Computed values

hexagonal Fe2Ni7 (P-62m, #189), neutral Ni vacancy (11-fold site), 27-atom cell | GGA-PBEsol | density of states within about 0.4 eV of the Fermi level 1.102 states/eV per atom | spin polarisation near the Fermi level -49.17 % | net spin moment of the cell 28.5 μB | largest spin moment on one atom 2.671 μB
rhombohedral Sc4IrCu2Zn (R-3m, #166), neutral Sc vacancy (8-fold site), 32-atom cell | r²SCAN | density of states within about 0.4 eV of the Fermi level 0.644 states/eV per atom
ZrTiSn2S8 (P2/m), Te substituting for S (next to 2 Sn and 1 Zr), 1 in 16 | r2SCAN+SOC | density of states within about 0.4 eV of the Fermi level 0.168 states/eV per atom
Fe4Pt2Pd3 (C2/m), (100) surface, 4.0 Å film | GGA-PBEsol | density of states within about 0.2 eV of the Fermi level 1.073 states/eV per atom | spin polarisation near the Fermi level -63.19 % | largest spin moment on one atom 3.248 μB
(010) orthorhombic Y6PdCu5 surface (Cmmm, #65), 7.3 Å film | r²SCAN | surface energy 1.2 J/m²
(10-10) hexagonal NiGe surface (P6/mmm, #191), 5.7 Å film | DFT-LDA (remark: doubtful: it includes the strain energy of another functional's geometry) | surface energy 1.7 J/m²
tetragonal RbLiCdSe2 (I-4m2, #119) | PET-OMAD-S (machine-learned potential) | bulk modulus 24 GPa
monoclinic SnGe4Se4Te (Cm, #8), neutral Te interstitial, 30-atom cell, from the pure elements | HSE (remark: doubtful: it includes the strain energy of another functional's geometry) | formation energy 2.7 eV
orthorhombic InAl3P2Sb2 (Cmm2, #35), neutral Al antisite on the In site, 32-atom cell, from the pure elements | mBEEF (remark: doubtful: it includes the strain energy of another functional's geometry) | formation energy -0.6 eV
SrZnOTe (P63mc), (11-20) surface, 6.2 Å film | HISS | ionization energy 5.6 eV
Ca2CuO3 (Immm), La substituting for Ca, 1 in 10 | BEEF-vdW (remark: doubtful: it includes the strain energy of another functional's geometry) | substitution energy -1.3 eV
LaSeCl (Pnma), (100) surface, 7.5 Å film | HSE | theoretical smallest direct gap 2.738 eV
CrPd3Cu3, film with its surfaces parallel to the (0001) planes, about 11 Å thick (on the ordered crystal's own axes), with V for the outermost Cr | r²SCAN | density of states within about 0.2 eV of the Fermi level 0.560 states/eV per atom | spin polarisation near the Fermi level 36.91 % | largest spin moment on one atom 3.460 μB
YFeF6, Co substituting for Fe in a sheet, 16.7% Co | GGA-PBEsol | ionization energy 7.5 eV
orthorhombic EuI2 (Pbca, #61), Br substituting for I (3-fold site), 1 in 16 | r²SCAN | net spin moment of the cell 56 μB | largest spin moment on one atom 6.614 μB
NbRuCu (I4mm), (110) surface, 9.1 Å film | GGA-PBEsol | work function 4.7 eV
tetragonal Ga4SnSb2Se (I-42m, #121), Bi substituting for Sb, 1 in 10 | GGA-PBEsol | substitution energy 0.4 eV
(001) monoclinic Ti2Nb2C3 surface (C2/m, #12), 15.8 Å film | r²SCAN | surface energy 2.6 J/m²
Ir2CoAl (P3m1), (11-20) surface, 6.8 Å film | r²SCAN | magnetic moment 0.5 μB per atom
orthorhombic Y2RhNi3Ga4 (C222, #21), Hg substituting for Ga (site 1 of 3), 1 in 12 | GGA-PBEsol | substitution energy 1.1 eV
orthorhombic PtZn7Ag (Fmm2, #42) | r²SCAN | mean distance from Ag to its 12 nearest neighbours 2.763 Å
tetragonal UPS (P4/nmm, #129), N substituting for S, 1 in 8 | PET-OMat-S (machine-learned potential) | substitution energy 1.1 eV
Fe2CoNi4 (I4/mmm) | MEAM (force field) | shear modulus (Hill average) 72.88 GPa | Young's modulus (Hill average) 193.8 GPa | elastic constant C11 357.2 GPa | elastic constant C12 73.35 GPa | elastic constant C13 141.8 GPa | elastic constant C33 276.9 GPa
rhombohedral Hf8C4N (R-3m, #166), O substituting for C (site 1 of 2), 1 in 8 | r2SCAN+D3(BJ)-ATM | density of states within about 0.4 eV of the Fermi level 0.344 states/eV per atom